Crystal  Symmetry  System  Theory  Remark  Result
TiAg2Al9  P4/mmm, No. 123  neutral vacancy on the Ag sublattice, 48 atoms/cell  HSE06  -  N(E) within ~0.4 eV of EF 0.332 states/eV per atom
W2Mo3S2Se8  -  Ta substituting for W (next to 6 Se) in a sheet, 16.7% Ta  WC  -  E_vac − EF 5.45 eV
Nb4WGe3(100) surface  I4/mcm, No. 140  10.0 Å slab  r2SCAN  -  avg. NN distance rNN 2.626 Å; slab thickness between the outermost nuclei 9.161 Å; shortest nearest-neighbor distance 2.560 Å
LaSO(110) surface  Cmce, No. 64  8.0 Å slab  r2SCAN  -  electron affinity (EA) 1.61 eV
Fe3As(111) surface  Pm-3m, No. 221  6.2 Å slab  MACE-MPA-0 (machine-learned potential)  -  γ_surf 1.16 J/m2
In2BiSbO4  P2/m, No. 10  -  r2SCAN  -  density 7.931 g/cm^3; avg. NN distance rNN 2.230 Å; mean separation ⟨d⟩ between bismuth and its 2 closest neighbors 2.359 Å; mean separation ⟨d⟩ between antimony and its 2 closest neighbors 2.297 Å
Hf3ZrBi2P2  P3m1  Ta substituting for Zr, 1 in 4  rev-vdW-DF2  -  N(E) within ~0.4 eV of EF 0.288 states/eV per atom
CsSnSe3  P-1, No. 2  -  r2SCAN  -  formation energy per atom -0.82 eV per atom
BaSr2Zn  C2/m, No. 12  substitutional Mg impurity at the Zn site, 1 in every 8 substituted  r2SCAN+SOC  -  N(E) within ~0.4 eV of EF 0.984 states/eV per atom
Sr2CaAg3  P-3m1, No. 164  -  PBEsol  -  lowest optical phonon frequency at Γ (imaginary shown as negative) 36.23 cm^-1
MgAg2GeS4(100) surface  I-4, No. 82  5.6 Å slab  HSE06  -  γ_surf 0.38 J/m2
GaAlAs2  P3m1, No. 156  neutral vacancy on the Ga sublattice (site 1 of 3), 48 atoms/cell  PBEsol+D3(BJ)  doubtful  calculated largest energy gap near the Fermi level 0.473 eV